DFT results

Compound  Space group  Theory  Result
CaBiAsO6  P312  MACE-MPA-0 (machine-learned potential)  C44 39.44 GPa; νH 0.299; longitudinal wave velocity of the polycrystalline aggregate 5.395 km/s; transverse elastic wave velocity in the polycrystal 2.887 km/s; elastic Debye temperature θD 402.1 K
Ge2BiSbTe5  R3m  rVV10  C44 10.48 GPa; νH 0.300
YIrP2  I-4m2  PET-OMat-S (machine-learned potential)  C44 76.62 GPa; νH 0.312; longitudinal wave velocity of the polycrystalline aggregate 5.167 km/s; transverse elastic wave velocity in the polycrystal 2.702 km/s; elastic Debye temperature θD 340.6 K
Ca2RuZn6  P-3m1  SevenNet-l3i5 (machine-learned potential)  C44 20.74 GPa; νH 0.371; longitudinal wave velocity of the polycrystalline aggregate 3.781 km/s; transverse elastic wave velocity in the polycrystal 1.713 km/s; elastic Debye temperature θD 217.3 K
TiCuAl  P6_3/mmc  MACE-MPA-0 (machine-learned potential)  C44 59.45 GPa; νH 0.258; longitudinal wave velocity of the polycrystalline aggregate 6.250 km/s; transverse elastic wave velocity in the polycrystal 3.568 km/s; elastic Debye temperature θD 481.9 K
Ba2InAuAs2  P-6m2  SevenNet-0 (machine-learned potential)  C44 7.52 GPa; νH 0.413; longitudinal wave velocity of the polycrystalline aggregate 2.498 km/s; transverse elastic wave velocity in the polycrystal 0.961 km/s; elastic Debye temperature θD 103.7 K
In5AlP6  P-4m2  PET-OMat-S (machine-learned potential)  C44 44.30 GPa; νH 0.271; Vickers hardness (empirical model) 5.053 GPa; longitudinal wave velocity of the polycrystalline aggregate 4.982 km/s; transverse elastic wave velocity in the polycrystal 2.793 km/s; elastic Debye temperature θD 314.9 K
Rb4MgP2  R-3m  PET-MAD-S 1.6 (machine-learned potential)  C44 4.05 GPa; νH 0.325; longitudinal wave velocity of the polycrystalline aggregate 2.986 km/s; transverse elastic wave velocity in the polycrystal 1.522 km/s; elastic Debye temperature θD 146.9 K
CaPtN  P42/mmc  SevenNet-l3i5 (machine-learned potential)  C44 27.45 GPa; νH 0.311; longitudinal wave velocity of the polycrystalline aggregate 4.254 km/s; transverse elastic wave velocity in the polycrystal 2.227 km/s; elastic Debye temperature θD 288.8 K
SrMgAg5  I-4m2  PET-OMAD-S (machine-learned potential)  C44 22.69 GPa; νH 0.319; longitudinal wave velocity of the polycrystalline aggregate 3.655 km/s; transverse elastic wave velocity in the polycrystal 1.885 km/s; elastic Debye temperature θD 232.1 K
BaRuIrAs2  I-4m2  PET-OMAD-S (machine-learned potential)  C44 29.60 GPa; νH 0.287; longitudinal wave velocity of the polycrystalline aggregate 3.877 km/s; transverse elastic wave velocity in the polycrystal 2.119 km/s; elastic Debye temperature θD 255.0 K
Rb3TaSeTe3  R3m  PET-OMat-S (machine-learned potential)  C44 6.98 GPa; νH 0.307; longitudinal wave velocity of the polycrystalline aggregate 2.019 km/s; transverse elastic wave velocity in the polycrystal 1.066 km/s; elastic Debye temperature θD 100.6 K
BaPH  R3m  PET-MAD-S 1.6 (machine-learned potential)  C44 29.17 GPa; νH 0.248; longitudinal wave velocity of the polycrystalline aggregate 4.115 km/s; transverse elastic wave velocity in the polycrystal 2.380 km/s; elastic Debye temperature θD 270.9 K
Ti3ZrC2As2  P3m1  PET-OMat-S (machine-learned potential)  C44 140.2 GPa; νH 0.259; longitudinal wave velocity of the polycrystalline aggregate 6.955 km/s; transverse elastic wave velocity in the polycrystal 3.969 km/s; elastic Debye temperature θD 543.2 K
Zn3InAlS6  R3  PET-OMat-S (machine-learned potential)  C44 22.97 GPa; highest Γ-point phonon frequency of the simulation cell 423.8 cm⁻¹; νH 0.256; longitudinal wave velocity of the polycrystalline aggregate 4.596 km/s; transverse elastic wave velocity in the polycrystal 2.633 km/s; elastic Debye temperature θD 310.1 K
ordered IrIn0.5Ga0.5  P4/mmm  MACE-MPA-0 (machine-learned potential)  C44 63.48 GPa; νH 0.358; longitudinal wave velocity of the polycrystalline aggregate 4.427 km/s; transverse elastic wave velocity in the polycrystal 2.082 km/s; elastic Debye temperature θD 279.0 K
SrLaPt2As2  P-3m1  PET-OMat-S (machine-learned potential)  C44 26.91 GPa; νH 0.330; longitudinal wave velocity of the polycrystalline aggregate 3.724 km/s; transverse elastic wave velocity in the polycrystal 1.875 km/s; elastic Debye temperature θD 218.3 K
GaAl3As3Sb  P3m1  DFT-PBEsol  C44 27.91 GPa; νH 0.271; Vickers hardness (empirical model) 5.315 GPa; longitudinal wave velocity of the polycrystalline aggregate 5.136 km/s; transverse elastic wave velocity in the polycrystal 2.879 km/s; elastic Debye temperature θD 329.3 K
Zn4SSeTe2  P3m1  PET-MAD-S 1.6 (machine-learned potential)  C44 24.57 GPa; νH 0.286; longitudinal wave velocity of the polycrystalline aggregate 4.188 km/s; transverse elastic wave velocity in the polycrystal 2.292 km/s; elastic Debye temperature θD 261.1 K
YSn2N3  P-3m1  DFT-PBEsol  C44 44.64 GPa; νH 0.341; longitudinal wave velocity of the polycrystalline aggregate 5.557 km/s; transverse elastic wave velocity in the polycrystal 2.731 km/s; elastic Debye temperature θD 377.1 K
Ni3CuAl2  P4/mmm  MACE-MPA-0 (machine-learned potential)  C44 113.2 GPa; νH 0.347
CaAgGe  P63/mmc  MACE-MPA-0 (machine-learned potential)  C44 27.51 GPa; νH 0.255; longitudinal wave velocity of the polycrystalline aggregate 4.008 km/s; transverse elastic wave velocity in the polycrystal 2.300 km/s; elastic Debye temperature θD 269.5 K
Mg2Cd2S3Se  R3m  PET-OMat-S (machine-learned potential)  C44 15.10 GPa; νH 0.346; longitudinal wave velocity of the polycrystalline aggregate 4.511 km/s; transverse elastic wave velocity in the polycrystal 2.188 km/s; elastic Debye temperature θD 248.8 K
Sr2Pd3In  R-3m  MACE-MPA-0 (machine-learned potential)  C44 18.09 GPa; νH 0.316; longitudinal wave velocity of the polycrystalline aggregate 3.477 km/s; transverse elastic wave velocity in the polycrystal 1.803 km/s; elastic Debye temperature θD 212.7 K